First-principles data

DFT-r2SCAN run on 4H-SiC [P63mc], Ti on Si's site next to interstitial N, 4H polytype, charge 0, Cs symmetry finished: N–C bond length at the defect = 1.343 Å, net spin magnetic moment = 1 μ_B
r2SCAN+rVV10 run on (0001) face of hexagonal-phase La2O3 after hydroxylation, with OH at an areal density of 10.0 nm⁻², N atom (in C4H12N2Zr; bonded to 2 C and Zr; one of 2 alike) of the adsorbed product of the step O-H* + O-Zr(NMe2)3* → (O)2Zr(NMe2)2* + HNMe2 (earlier: Zr(NMe2)4 binds at O-H and loses NMe2 as HNMe2), coverage 0.83 per nm² (remark: one of several forms of this termination; the surface is metastable, as it has a lower form; the product may have lower forms) finished: d(N–C) = 1.44 Å, d(N–Zr) = 2.12 Å, Δz above the uppermost heavy atom of the adsorbate-free surface = 2.8 Å
r2SCAN+rVV10 run on bare Ge(100) in the p(2×2) buckled-dimer reconstruction, N atom (bonded to 2 C and Zr, and to Ge of the surface; one of 2 alike) of intact adsorbed ZrCp(NMe2)3, coverage 0.78 per nm² finished: d(N–C) = 1.48 Å, d(N–Zr) = 2.29 Å, N–Ge bond length to the surface = 2.12 Å, Δz above the uppermost heavy atom of the adsorbate-free surface = 1.4 Å
r2SCAN+rVV10 run on hydroxylated monoclinic ZrO2(001), with 7.5 bridging OH per nm², N atom (in C6H16HfN2; bonded to 2 C and Hf) of the adsorbed product of the step O-H* + O-Hf(NEtMe)3* → (O)2Hf(NEtMe)2* + HNEtMe (earlier: Hf(NEtMe)4 binds at O-H and loses NEtMe as HNEtMe), coverage 0.93 per nm² (remark: the product may have lower forms) finished: d(N–C) = 1.45 Å, d(N–Hf) = 2.04 Å, Δz above the uppermost heavy atom of the adsorbate-free surface = 2.7 Å